First-principles data

formula; system; method; remark; result
atomic N adsorbed on fluorinated monoclinic HfO2(001), with 7.6 bridging F per nm²; at an adsorbate coverage of 0.95 per square nanometre; r2SCAN+rVV10; "not checked against measurements; one of several forms of this termination; the surface is metastable, as it has a lower form; a bond of the surface opens"; "E_ads (negative for stable adsorption) -1.55 eV; E(adsorbate/surface) − E(surface) − ½E(N2) 3.25 eV"
HfCp2Me2 adsorbed on amorphous SiO2 with 4.1 Si-CH3 per nm²; intact molecule, surface coverage 0.69 nm^-2; ωB97M-V//r2SCAN+rVV10; "not checked against measurements; one small patch, and a learned potential made the glass"; E_ads (negative for stable adsorption) -0.69 eV
EtI adsorbed on amorphous Al2O3 with 7.2 OH per nm²; coverage 0.90 per nm², intact; ωB97M-V//r2SCAN+rVV10; "not checked against measurements; one small patch, and a learned potential made the glass; the surface is metastable, as it has a lower form"; E_ads (negative for stable adsorption) -0.70 eV
SiH2(NMe2)2 adsorbed on Si(100)-(2×1), with one Cl on each dimer atom; intact molecule, surface coverage 0.85 nm^-2; RPBE-D3//r2SCAN+rVV10; not checked against measurements; E_ads (negative for stable adsorption) -0.37 eV
CO adsorbed on Ru(10-15); -; r2SCAN+rVV10//rev-vdW-DF2; the same calculation in rev-vdW-DF2 missed its lab check; "adsorption energy (negative values indicate binding) -2.40 eV; E_form (ref. CH4(g), H2O(g), H2(g)) 0.67 eV"